* PS (C2/c), under 3 GPa: r2SCAN+D3(BJ) atomic volume 20 A^3/atom
* MnTcF₆ (Fm3̄m), AFM, alternating (001) planes: GGA-PBEsol net spin moment 0.0 μ_B/atom
* Eu₂O₂Te (P3̄m1): MACE-MPA-0 (machine-learned potential) (remark: without LO-TO splitting) maximum zone-center phonon frequency (no LO-TO splitting) 340 cm-1
* double perovskite Sr2AlTaO6 (Fm-3m), +0.5% biaxial strain in the (110) plane: PET-OMAD-S (machine-learned potential) atomic volume 12 A^3/atom
* Sc₂BiS (R3̄m): SCAN atomic volume 22 A^3/atom
* wolframite InTaO₄ (P2/c), under biaxial strain of -0.5% in the (001) plane: r²SCAN calculated minimum direct energy gap 4.414 eV
* Pd₆Si (P4/mmm): r²SCAN elastic constant C33 246.4 GPa, elastic constant C44 56.14 GPa, ν (Hill average) 0.356, longitudinal wave velocity of the polycrystalline aggregate 4.922 km s⁻¹, shear sound speed (polycrystalline) 2.326 km s⁻¹, θ_D from elastic constants 315.5 K
* HfV₂SiC₄ (P3m1), under 4 GPa: GGA-PBEsol atomic volume 12 A^3/atom
* Sn₂GeZnO₄ (Pm): r2SCAN+rVV10 CBM effective mass 0.35 m_e
* Ag₃TiF₇ (Cm): HSE calculated minimum direct energy gap 3.205 eV
* Mo₃SiC (Cmcm): PET-OMAD-S (machine-learned potential) (remark: doubtful: the cell is unstable against strain in DFT) compression modulus 239 GPa
* VCu (P4/mmm), in the VRh lattice: WC density of states N(E) averaged over approximately E_F ± 0.2 eV 1.379 states/eV per atom, mean Fermi speed 2.911 10⁵ m/s
* Ba₃GeO (Pm3̄m): GGA-PBEsol Hill shear modulus 27.51 GPa, E_Hill 67.76 GPa, elastic constant C11 85.04 GPa, elastic constant C12 20.58 GPa, elastic constant C44 24.75 GPa, ν (Hill average) 0.232
* TlHgSbBr₆ (P312): vdW-DF3-opt2 harmonic average of the effective mass of holes over crystal directions 8.710 m_e
* HfNi4Cd (F-43m): HSE (remark: without LO-TO splitting) maximum zone-center phonon frequency (no LO-TO splitting) 353 cm-1
* Ti₄TaGe₅ (P4/mmm): r²SCAN density of states N(E) averaged over approximately E_F ± 0.2 eV 0.581 states/eV per atom